the reaction SiCl* + H* → HCl* + Si* on Co/Si-terminated CoSi2(110)
functional: harmonic transition-state theory on r²SCAN+rVV10//rev-vdW-DF2
remark: the same calculation in rev-vdW-DF2 missed its lab check on barriers
log₁₀(k1/s⁻¹), forward step, per site with θ = 1 for each adsorbed reactant, T = 200 °C: -9.0
log₁₀(k1/s⁻¹), forward step, per site with θ = 1 for each adsorbed reactant, T = 300 °C: -5.1
log₁₀(k1/s⁻¹), forward step, per site with θ = 1 for each adsorbed reactant, T = 400 °C: -2.3
log10(k_rev/s⁻¹) at 300 °C, per site at unit coverages: 9.5

reaction Zr(CH3)I3* → ZrI3* + CH3* on Al-terminated D0₂₃-ZrAl3(110)
functional: harmonic transition-state theory on rev-vdW-DF2
remark: this method missed its lab check on barriers
log10 k_fwd (s⁻¹) at 200 °C: 6.8
log10 k_fwd (s⁻¹) at 300 °C: 8.0
log10 k_fwd (s⁻¹) at 400 °C: 8.8
log10(k_rev/s⁻¹) at 300 °C, per site at unit coverages: 9.1

reaction Ru(CH3)Cp(CO)2* → RuCp(CO)2* + CH3* on Ru(0001) precovered with 1.9 (Cp) per nm², slab cell with a surface area of 1.59 nm²
functional: harmonic transition-state theory on optB88-vdW//rev-vdW-DF2
remark: the same calculation in rev-vdW-DF2 missed its lab check on clean surfaces' barriers; may be too fast, as any rise to the separated fragments isn't counted
log10 k_fwd (s⁻¹) at 200 °C: 6.4
log10 k_fwd (s⁻¹) at 300 °C: 7.6
log10 k_fwd (s⁻¹) at 400 °C: 8.4
log10(reaction probability per collision from the gas) at 300 °C, site blocking by the layer ignored: 0.0

cyclo[CH(SiI2)CHCHCHCH]* + * → cyclo[CH(SiI)CHCHCHCH]* + I* on Si-terminated MoSi2(10-11) of the hexagonal polymorph
functional: harmonic transition-state theory on RPBE//rev-vdW-DF2
remark: the surface itself rearranges; the saddle has no imaginary mode on a rigid slab; the barrier may be too low, as DFT didn't follow the whole path
log10 k_fwd (s⁻¹) at 200 °C: 11.3
log10 k_fwd (s⁻¹) at 300 °C: 11.5
log10 k_fwd (s⁻¹) at 400 °C: 11.7
log10(k_rev/s⁻¹) at 300 °C, per site at unit coverages: 1.2

reaction Ni(EtCp)2* → Ni(cyclo[C(CHCH3)CHCHCHCH])(EtCp)* + H* on Al/Ni-terminated NiAl(110) precovered with 21.9 Ni per nm², slab cell with a surface area of 1.64 nm²
functional: harmonic transition-state theory on optB88-vdW//rev-vdW-DF2
remark: the same calculation in rev-vdW-DF2 missed its lab check on clean surfaces' barriers; the program warned about an electronic state; may be too fast, as any rise to the separated fragments isn't counted
log10 k_fwd (s⁻¹) at 200 °C: 6.7
log10 k_fwd (s⁻¹) at 300 °C: 7.8
log10 k_fwd (s⁻¹) at 400 °C: 8.5
log₁₀ of the surface reaction probability per collision from the gas phase at 300 °C: 0.0

the reaction Rh(CH2CHCH)* → Rh* + CH2CHCH* on Rh(100)
functional: harmonic transition-state theory on optB88-vdW//rev-vdW-DF2
remark: the same calculation in rev-vdW-DF2 missed its lab check on barriers
log10 k_fwd (s⁻¹) at 200 °C: 10.4
log10 k_fwd (s⁻¹) at 300 °C: 10.9
log10 k_fwd (s⁻¹) at 400 °C: 11.2
log10(k_rev/s⁻¹) at 300 °C, per site at unit coverages: 10.0

splitting of Hf(HI)NI2* into HfNI2* + HI* on the mixed hafnium/nitrogen-terminated HfN(100) surface
functional: harmonic transition-state theory on rev-vdW-DF2
remark: this method missed its lab check on barriers; freeing the products takes more than this barrier; a reactant or product has no intact minimum
log10 k_fwd (s⁻¹) at 200 °C: 10.6
log10 k_fwd (s⁻¹) at 300 °C: 11.0
log10 k_fwd (s⁻¹) at 400 °C: 11.2

the reaction IrCp(CO)2* → Ir(CO)2* + (Cp)* on Ir(211) precovered with 5.5 H per nm², 1.82 nm² cell
functional: harmonic transition-state theory on rev-vdW-DF2
remark: this method missed its lab check on clean surfaces' barriers; an adsorbate's ring lies on the surface, and has nearly left its metal; the saddle is mainly another motion than the bond's breaking; may be too fast, as any rise to the separated fragments isn't counted
log10 k_fwd (s⁻¹) at 200 °C: 11.2
log10 k_fwd (s⁻¹) at 300 °C: 11.5
log10 k_fwd (s⁻¹) at 400 °C: 11.8

H2O* dissociation to OH* + H* on N(CH3)2/Mo(110) with 4.5 N(CH3)2 species/nm², slab cell with a surface area of 1.12 nm²
functional: harmonic transition-state theory on rev-vdW-DF2
remark: this method missed its lab check on clean surfaces' barriers; the layer rearranges into a higher form than its reference, and a lower one may exist
log10 k_fwd (s⁻¹) at 200 °C: 9.8
log10 k_fwd (s⁻¹) at 300 °C: 10.2
log10 k_fwd (s⁻¹) at 400 °C: 10.5
log10(k_rev/s⁻¹) at 300 °C, per site at unit coverages: -1.8

the reaction W(C2H5)Cl5* + H* → WCl5* + C2H6* on W(110)
functional: harmonic transition-state theory on RPBE//rev-vdW-DF2
remark: only an estimate, as no saddle converged
log₁₀(k1/s⁻¹), forward step, per site with θ = 1 for each adsorbed reactant, T = 200 °C: 6.0
log₁₀(k1/s⁻¹), forward step, per site with θ = 1 for each adsorbed reactant, T = 300 °C: 7.0
log₁₀(k1/s⁻¹), forward step, per site with θ = 1 for each adsorbed reactant, T = 400 °C: 7.7
log10(k_rev/s⁻¹) at 300 °C, per site at unit coverages: -15.3

surface reaction Si2Cl6* → SiCl2SiCl3* + Cl* over CoSi(100) (Co/Si termination) at a Me-amd coverage of 2.6 per nm², 1.56 nm² cell, Me-amd: N,N'-dimethylacetamidinate
functional: harmonic transition-state theory on r²SCAN+rVV10//rev-vdW-DF2
remark: the same calculation in rev-vdW-DF2 missed its lab check on clean surfaces' barriers; the saddle has no imaginary mode on a rigid slab; the slab's lower magnetic state isn't used; may be too fast, as any rise to the separated fragments isn't counted
log10 k_fwd (s⁻¹) at 200 °C: 10.9
log10 k_fwd (s⁻¹) at 300 °C: 11.2
log10 k_fwd (s⁻¹) at 400 °C: 11.4
log10(reaction probability per collision from the gas) at 300 °C, site blocking by the layer ignored: 0.0

the reaction cyclo[CCCCHCHCH]* → CCHCHCHCC* on Si/Ti-terminated C54-TiSi2(131) (axes a < b < c)
functional: harmonic transition-state theory on optB88-vdW//rev-vdW-DF2
remark: the same calculation in rev-vdW-DF2 missed its lab check on barriers
log10 k_fwd (s⁻¹) at 200 °C: 0.1
log10 k_fwd (s⁻¹) at 300 °C: 2.3
log10 k_fwd (s⁻¹) at 400 °C: 3.9
300 °C reverse rate constant, log10(k/s⁻¹): 1.7